With r²SCAN on r²SCAN+rVV10 geometries, we obtain for a Ta atom (in C8H20N2OTa; bonded to 2 N and O, and to 2 O of the surface) of the adsorbed product of the step O-Ta(NtBu)(NEt2)2* + H2O → O-Ta(NtBu)(NEt2)(OH)* + HNEt2 (earlier: Ta(NtBu)(NEt2)3 binds at O-H and loses NEt2 as HNEt2) on hydroxylated monoclinic HfO₂(-111) surface (2.3 terminal OH/nm², 2.3 bridging OH/nm²) (adsorption density 0.76 nm⁻²) (remark: the product may have lower forms) a Bader charge of Ta (ground state) of 2.65 e, a Bader charge of Ta (with the core hole, counting its charge) of 2.44 e and an adsorbate's gain of Bader electrons with the core hole (which overstates the charge transfer) of 0.48.
With r²SCAN on r²SCAN+rVV10 geometries, we obtain for a surface Ta atom (bonded to 10 Ta, and to B and Cl of the adsorbate; 0.1 Å above the adsorbate-free surface's top heavy atom; one of 2 alike) beside the adsorbed product of the step BCl3 → BCl2* + Cl* on bare Ta(110) slab (adsorption density 0.81 nm⁻²) (remark: the product may have lower forms) a Bader charge of Ta (ground state) of 0.19 e and a Bader charge of Ta (with the core hole, counting its charge) of -0.51 e.